{"compound": "tetragonal Mg5Au3", "space_group": "I4/mcm", "method": "r²SCAN", "hyperbolic bandwidth [eV]": 0.00, "average interband dielectric loss factor ε″ over the 800–2500 nm band": 67}
{"compound": "orthorhombic Zr2TiAg2", "space_group": "Cmmm", "method": "r²SCAN", "hyperbolic bandwidth [eV]": 0.00, "average interband dielectric loss factor ε″ over the 800–2500 nm band": 41}
{"compound": "Nb5Ir", "space_group": "Cmmm", "method": "r²SCAN", "hyperbolic bandwidth [eV]": 0.00, "average interband dielectric loss factor ε″ over the 800–2500 nm band": 55}
{"compound": "hexagonal Y3Ni2In3", "space_group": "P-62m", "method": "r²SCAN", "hyperbolic bandwidth [eV]": 0.00, "average interband dielectric loss factor ε″ over the 800–2500 nm band": 35}
{"compound": "Mg5Ir6Si", "space_group": "Immm", "method": "r²SCAN", "hyperbolic bandwidth [eV]": 0.00, "average interband dielectric loss factor ε″ over the 800–2500 nm band": 19}
{"compound": "orthorhombic Er6Ni2Sn", "space_group": "Immm", "method": "r²SCAN", "hyperbolic bandwidth [eV]": 0.00, "average interband dielectric loss factor ε″ over the 800–2500 nm band": 39}
{"compound": "orthorhombic LuPtGa", "space_group": "Pnma", "method": "r²SCAN", "hyperbolic bandwidth [eV]": 0.00, "average interband dielectric loss factor ε″ over the 800–2500 nm band": 37}
{"compound": "Mg2Ir2Sn", "space_group": "Immm", "method": "r²SCAN", "hyperbolic bandwidth [eV]": 0.00, "average interband dielectric loss factor ε″ over the 800–2500 nm band": 20}
{"compound": "orthorhombic Zr2Au3Al", "space_group": "Fmmm", "method": "r²SCAN", "hyperbolic bandwidth [eV]": 0.00, "average interband dielectric loss factor ε″ over the 800–2500 nm band": 33}
{"compound": "In2GaSn2", "space_group": "C2/m", "method": "r²SCAN", "hyperbolic bandwidth [eV]": 0.00, "average interband dielectric loss factor ε″ over the 800–2500 nm band": 87}
{"compound": "Ca2Cu4Ga5", "space_group": "Immm", "method": "r²SCAN", "hyperbolic bandwidth [eV]": 0.00, "average interband dielectric loss factor ε″ over the 800–2500 nm band": 43}
{"compound": "tetragonal Ca2Ge2Sb", "space_group": "P4/mbm", "method": "r²SCAN+rVV10", "hyperbolic bandwidth [eV]": 0.00, "average interband dielectric loss factor ε″ over the 800–2500 nm band": 25}
{"compound": "orthorhombic BaSrPd2As4", "space_group": "Amm2", "method": "r²SCAN", "hyperbolic bandwidth [eV]": 0.00, "average interband dielectric loss factor ε″ over the 800–2500 nm band": 27}
{"compound": "rhombohedral Y3Rh7Zn2", "space_group": "R-3m", "method": "r²SCAN", "hyperbolic bandwidth [eV]": 0.00, "average interband dielectric loss factor ε″ over the 800–2500 nm band": 63}
{"compound": "tetragonal Hf2NiPdCu2In2", "space_group": "P-4m2", "method": "r²SCAN", "hyperbolic bandwidth [eV]": 0.00, "average interband dielectric loss factor ε″ over the 800–2500 nm band": 28}
{"compound": "orthorhombic Sr2CaCu4O8", "space_group": "Cmmm", "method": "r²SCAN", "hyperbolic bandwidth [eV]": 0.64, "average interband dielectric loss factor ε″ over the 800–2500 nm band": 4.9}
{"compound": "orthorhombic Sr3In9Al2", "space_group": "Immm", "method": "r²SCAN", "hyperbolic bandwidth [eV]": 0.00, "average interband dielectric loss factor ε″ over the 800–2500 nm band": 43}
{"compound": "tetragonal Ca4Au3Bi", "space_group": "I4/mmm", "method": "r²SCAN", "hyperbolic bandwidth [eV]": 0.00, "average interband dielectric loss factor ε″ over the 800–2500 nm band": 17}
{"compound": "tetragonal ScCu4Zn8", "space_group": "I4/mmm", "method": "r²SCAN", "hyperbolic bandwidth [eV]": 0.00, "average interband dielectric loss factor ε″ over the 800–2500 nm band": 56}
{"compound": "monoclinic AgAu2Sn8", "space_group": "C2/m", "method": "r²SCAN", "hyperbolic bandwidth [eV]": 0.00, "average interband dielectric loss factor ε″ over the 800–2500 nm band": 82}
{"compound": "Pd2CuZn3", "space_group": "P4/mmm", "method": "r²SCAN", "hyperbolic bandwidth [eV]": 0.00, "average interband dielectric loss factor ε″ over the 800–2500 nm band": 31}
{"compound": "hexagonal La10Sb3Te3", "space_group": "P-62m", "method": "r²SCAN+rVV10", "hyperbolic bandwidth [eV]": 0.00, "average interband dielectric loss factor ε″ over the 800–2500 nm band": 28}
{"compound": "tetragonal Fe5Zn4", "space_group": "I4/mmm", "method": "r²SCAN", "hyperbolic bandwidth [eV]": 0.00, "average interband dielectric loss factor ε″ over the 800–2500 nm band": 36}
{"compound": "SrPd3Zn9", "space_group": "C2/m", "method": "r²SCAN", "hyperbolic bandwidth [eV]": 0.00, "average interband dielectric loss factor ε″ over the 800–2500 nm band": 58}
{"compound": "hexagonal ZnGa15", "space_group": "P-6m2", "method": "r²SCAN", "hyperbolic bandwidth [eV]": 0.00, "average interband dielectric loss factor ε″ over the 800–2500 nm band": 68}
{"compound": "orthorhombic Sc4PtGe3", "space_group": "Pmm2", "method": "r²SCAN", "hyperbolic bandwidth [eV]": 0.00, "average interband dielectric loss factor ε″ over the 800–2500 nm band": 33}
{"compound": "monoclinic HfZr3S6", "space_group": "C2/m", "method": "r²SCAN", "hyperbolic bandwidth [eV]": 0.02, "average interband dielectric loss factor ε″ over the 800–2500 nm band": 12}
{"compound": "tetragonal Y3Mg", "space_group": "P4/mmm", "method": "r²SCAN", "hyperbolic bandwidth [eV]": 0.00, "average interband dielectric loss factor ε″ over the 800–2500 nm band": 31}
{"compound": "monoclinic Sr3Ag2Zn4", "space_group": "C2/m", "method": "r²SCAN", "hyperbolic bandwidth [eV]": 0.00, "average interband dielectric loss factor ε″ over the 800–2500 nm band": 28}
{"compound": "tetragonal Ir2AuBe3", "space_group": "P4/mmm", "method": "r²SCAN", "hyperbolic bandwidth [eV]": 0.00, "average interband dielectric loss factor ε″ over the 800–2500 nm band": 24}
{"compound": "orthorhombic Sr4Pd3Au", "space_group": "Pmm2", "method": "r²SCAN", "hyperbolic bandwidth [eV]": 0.00, "average interband dielectric loss factor ε″ over the 800–2500 nm band": 18}
{"compound": "rhombohedral La4Zn2Ga", "space_group": "R-3m", "method": "r²SCAN", "hyperbolic bandwidth [eV]": 0.00, "average interband dielectric loss factor ε″ over the 800–2500 nm band": 39}